formula	symmetry	functional	result	observed
Cu1 F4 Li1	Cmmm	HSE06	largest site-resolved magnetic moment 1.29 μB; μ0M 0.00 T; E(lowest non-FM order) − E(FM) -4 meV per magnetic atom	-
Nb1 P1 Rh1	Pnma	r²SCANh	calculated band gap 0.00 eV	band gap 0 eV (C37 (Co2Si type), a metal, no gap)
Ge2 Sb1 Te2	I4/mmm	r2SCAN	hyperbolic window width ΔE 0.00 eV; chroma C* 2; color coordinate L* 92; a* (CIE 1976 L*a*b*) 0.00; CIE b* -2; lowest of the three principal plasma energies 1.06 eV	-
Ge1 Mg3 Pd3 Sb2	P3m1	r²SCAN, for the best-conducting or the mean polarisation	energy of the lowest-lying plasmon mode for the most conducting or the mean polarization 2.39 eV	-
Cd1 In2 Na1	Cmcm	r²SCAN+rVV10	volume 25.1 Å³/atom	-
KSn2F5 (potassium pentafluorodistannate(II))	I4/mmm	HSE06	calculated band gap 4.36 eV	-
Hf1 O4 Sn1	P2/c	HSE06	calculated min. direct gap 5.32 eV; density 8.29 g/cm^3; ΔE vs. competing phases 28 meV atom⁻¹	-
Ag1 Bi1 Rb2	Cmcm	r²SCAN+rVV10	calculated min. direct gap 1.20 eV	-
B4 Os4 Rh3	Fmmm	time-dependent LDA	main peak position of the TDDFT energy-loss function 29.6 eV	-
ordered Na0.25Li0.75I	P2_1	r²SCAN+rVV10	net spin moment 0.00 Bohr magnetons per atom	-
Be2 C2 In1 Ti2	R-3m	r2SCAN	volume 11.5 Å³/atom	-
As1 In2 Se3 Y1	P3m1	HSE06+D3	volume 27.6 Å³/atom	-